Calculated properties

hybrid DFT (HSE06) gives BaPbHgO₂Br₂ (Cm) a calculated maximum gap around the Fermi energy of 3.884 eV and a calculated ε(lowest unoccupied) − ε(highest occupied) of 3.884 eV.

DFT (r2SCAN) gives Al substituting for Ta in TaPd (P4/nmm) (1 in 16) a ΔE_sub of -0.80 eV.

r2SCAN+D4 gives neutral O at an interstitial site (Oᵢ) in Mg₂Cd₄S₃Se₃ (P3m1) (vs. pure elements, 36 atoms/cell) a formation energy E_f of -0.41 eV.

HLE16 gives the (010) surface of BaCuBiTe3 (P21/m) (13.2 Å film) a CBM depth below vacuum of 4.18 eV.

SG4 gives Ni on the Pd site (Ni_Pd) (next to 3 Ir and 9 Pd) in Ir₂Pd₃ (R3̄m) (1 of 21 replaced) a density of states within about 0.4 eV of the Fermi energy of 1.305 states/eV per atom.

DFT-PBEsol predicts that Co8LiZn3Ge4 (I4/mmm) has an atomic volume of 11.3 Å³ per atom.

PET-MAD-S 1.6 (machine-learned potential) predicts that Ba2PdGa2 (C2/m) has a shear modulus (VRH average) of 12.14 GPa, an isotropic Young's modulus in the Voigt–Reuss–Hill (VRH) scheme of 32.54 GPa, a ν_VRH of 0.340, an isotropic aggregate V_P of 2.917 km/s, a polycrystalline transverse sound velocity of 1.436 km/s and a Debye characteristic temperature from elastic data of 155.6 K.

WC predicts that a (112̄0) slab of MgGeSb₂ (P3m1) (6.6 Å thin film) has an electron work function of 4.87 eV.